## L10 MnNi
PBE results
crystallographic density D_x: 8.07 g/cm³
energy above the convex hull of competing phases: -45 meV/atom
cohesion energy: 4.48 eV atom⁻¹
total density of states (TDOS) at E_F: 0.21 per eV per atom

## GaSb-based alloy (AlSb fraction: 33%, dopant: Ge, doping level: 10^19.6/cm³, growth temp.: 700 °C, anion share: 0)
VASP (PBEsol with hybrid band edges) results
log10 of the p-type carrier density in 1/cm³: 19.58
log₁₀ of the solute saturation concentration in cm⁻³: 20.31
supersaturation of the dopant: -0.235 eV

## V2Au4Al2C (P-3m1)
r2SCAN results
crystallographic density D_x: 11.99 g/cm³
cohesion energy: 4.52 eV atom⁻¹
total density of states (TDOS) at E_F: 0.366 per eV per atom

## NaCaBiCl6 (P312)
r2SCAN+rVV10 results
maximum eigenvalue of the hole effective-mass tensor: 1.27 mₑ
separation ΔE between the top valence band and the next lower band at the hole band edge: 0.63 eV
minimum CB to CB+1 separation ΔE_min around the CBM: 0.11 eV
minimum splitting between the top two valence bands near the VBM: 0.54 eV

## CsNbO3 (R-3)
r2SCAN+rVV10 results
net magnetization: 0.00 μB per atom

## In4As3Sb with −1% applied strain
VASP (mBJ) results
bimolecular radiative recombination coefficient B: 0.107 10⁻¹⁰ cm³/s
log10 of the direct electron-electron-hole Auger recombination coefficient: -25.84 cm⁶/s
height of the lowest X or L conduction-band minimum: 0.830 eV

## NaGaI2 (Cmcm)
r2SCAN+rVV10 results
net magnetization: 0.00 μB per atom

## SnS with 10^20.4 thallium dopant atoms per cubic centimetre, synthesized at 700 °C with the anion share set to 1
VASP (PBEsol with hybrid band edges) results
remark: in holes, at the solubility limit
log10 of the doping limit in cm⁻³: 20.68

## Al2CO (I-42d)
HSE06+D3 results
mean atomic volume: 10.9 Å^3/atom

## BaCaF4 (R-3m)
r2SCAN results
crystallographic density D_x: 4.24 g/cm³
energy above the convex hull of competing phases: 61 meV/atom
cohesion energy: 5.43 eV atom⁻¹

## 4H-SiC with 4 C added and 1 Si removed (q = −2, structure 398179)
r2SCAN results
energy change from the start: -9.52 eV

## WS2 with 10^20.54 tantalum dopant atoms per cubic centimetre, synthesized at 1100 °C with the anion share set to 0.9
VASP (PBEsol with hybrid band edges) results
log10 of the p-type carrier density in 1/cm³: 20.54
acceptor ionization energy E_A: 0.203 eV
supersaturation of the dopant: 0.104 eV